Simulation summary

a (110)-oriented MgO5Zr2 surface (Cmcm, No. 63) (2 O termination above O) was studied in r2SCAN meta-GGA, where its surface energy per unit area equals 0.96 J/m^2.

Within r2SCAN meta-GGA, a (010)-oriented Ge4InNi2Tm4 surface (C2/m, No. 12) (Ge4InNi2Tm4 termination above Ge4InNi2Tm4) is found to have a surface energy per unit area of 1.69 J/m^2.

a (3-2-12)-oriented AlB6BiO18Sr6 surface (R-3, No. 148) (a half-occupied layer of O termination above O, a half-occupied layer of O and O) was studied in r2SCAN meta-GGA, where its surface energy per unit area equals 0.85 J/m^2.

a (201)-oriented Sb4Sc3Zr surface (Cmmm, No. 65) (Sb4Sc3Zr termination above Sb4Sc3Zr) was studied in r2SCAN+rVV10, where its surface energy per unit area equals 0.72 J/m^2.

a (010)-oriented rubidium ozonide surface (P21/c, No. 14) (O termination above O and Rb2O2) was studied in r2SCAN meta-GGA, where its surface energy per unit area equals 0.18 J/m^2.

a (001)-oriented AlLa2Ni2 surface (C2/c, No. 15) (a half-occupied layer of Al termination above La) was studied in r2SCAN meta-GGA, where its surface energy per unit area equals 1.17 J/m^2.

Within r2SCAN meta-GGA, the (100) surface of Zn4BeS5 (I-4m2) (ending in Zn4BeS5 over Zn4BeS5) is found to have a surface energy per unit area of 0.55 J/m^2.

Within r2SCAN meta-GGA, a (100)-oriented CoRu surface (Pmma, No. 51) (CoRu termination above CoRu) is found to have a surface energy per unit area of 2.43 J/m^2.

Within r2SCAN meta-GGA, a (110)-oriented Cu13La surface (Fm-3c, No. 226) (a half-occupied layer of LaCu termination above Cu) is found to have a surface energy per unit area of 1.59 J/m^2.

a (101)-oriented BCaNPd surface (P4/nmm, No. 129) (Ca termination above Pd) was studied in r2SCAN meta-GGA, where its surface energy per unit area equals 1.39 J/m^2.

Within r2SCAN meta-GGA, the (100) surface of SnRuTe (P21/c) (ending in Sn over Ru) is found to have a surface energy per unit area of 1.00 J/m^2.

a (001)-oriented Co2Ga3Mn surface (P4/mmm, No. 123) (a half-occupied layer of Mn termination above Ga) was studied in r2SCAN meta-GGA, where its surface energy per unit area equals 1.53 J/m^2.